Simulation summary

When NaLi2TaO4 (C2/m) is calculated with B1WC (remark: doubtful: it includes the strain energy of another functional's geometry), the Li<sub>3</sub>TaO<sub>4</sub>–Na<sub>3</sub>TaO<sub>4</sub> mixing energy (C2/m endmembers as reference) is 29.32 meV/atom.